formula & space group & method & result \\
\hline
Ca-Sn-Bi compound Ca2SnBi & P4/mmm, no. 123 & r2SCAN+rVV10 & imaginary dielectric function ε2 (interband only) at 0.5 eV 21; imaginary dielectric function ε2 (interband only) at 0.75 eV 15; imaginary dielectric function ε2 (interband only) at 1 eV 6.2; imaginary dielectric function ε2 (interband only) at 1.25 eV 3.6; imaginary dielectric function ε2 (interband only) at 1.5 eV 4.4; imaginary dielectric function ε2 (interband only) at 2 eV 5.0 \\
magnesium zinc antimonide MgZn3Sb3 & R-3, no. 148 & DFT-r2SCAN & imaginary dielectric function ε2 (interband only) at 0.5 eV 23; imaginary dielectric function ε2 (interband only) at 0.75 eV 16; imaginary dielectric function ε2 (interband only) at 1 eV 10; imaginary dielectric function ε2 (interband only) at 1.25 eV 8.7; imaginary dielectric function ε2 (interband only) at 1.5 eV 7.1; imaginary dielectric function ε2 (interband only) at 2 eV 9.7 \\
CaYRhPt & P4mm & DFT-r2SCAN & imaginary dielectric function ε2 (interband only) at 0.5 eV 121; imaginary dielectric function ε2 (interband only) at 0.75 eV 76; imaginary dielectric function ε2 (interband only) at 1 eV 53; imaginary dielectric function ε2 (interband only) at 1.25 eV 31; imaginary dielectric function ε2 (interband only) at 1.5 eV 20; imaginary dielectric function ε2 (interband only) at 2 eV 11 \\
Sc4C2AsS & P-6m2 & DFT-r2SCAN & imaginary dielectric function ε2 (interband only) at 3 eV 7.2; imaginary dielectric function ε2 (interband only) at 5 eV 8.1 \\
Ba-Ca-Sn compound BaCaSn3 & P4_2/mmc, no. 131 & DFT-r2SCAN & imaginary dielectric function ε2 (interband only) at 0.5 eV 29; imaginary dielectric function ε2 (interband only) at 0.75 eV 22; imaginary dielectric function ε2 (interband only) at 1 eV 22; imaginary dielectric function ε2 (interband only) at 1.25 eV 25; imaginary dielectric function ε2 (interband only) at 1.5 eV 25; imaginary dielectric function ε2 (interband only) at 2 eV 15 \\
barium yttrium selenide BaY2Se3 & P-3m1, no. 164 & r2SCAN+rVV10 & imaginary dielectric function ε2 (interband only) at 0.5 eV 29; imaginary dielectric function ε2 (interband only) at 0.75 eV 19; imaginary dielectric function ε2 (interband only) at 1 eV 6.0; imaginary dielectric function ε2 (interband only) at 1.25 eV 3.0; imaginary dielectric function ε2 (interband only) at 1.5 eV 2.1; imaginary dielectric function ε2 (interband only) at 2 eV 1.0 \\
W-Ir-Pt compound W5Ir6Pt & Immm, no. 71 & DFT-r2SCAN & imaginary dielectric function ε2 (interband only) at 3 eV 26; imaginary dielectric function ε2 (interband only) at 5 eV 14 \\
Ca-Au-Zn compound CaAuZn & Pnma, no. 62 & DFT-r2SCAN & imaginary dielectric function ε2 (interband only) at 0.5 eV 71; imaginary dielectric function ε2 (interband only) at 0.75 eV 43; imaginary dielectric function ε2 (interband only) at 1 eV 25; imaginary dielectric function ε2 (interband only) at 1.25 eV 16; imaginary dielectric function ε2 (interband only) at 1.5 eV 12; imaginary dielectric function ε2 (interband only) at 2 eV 14 \\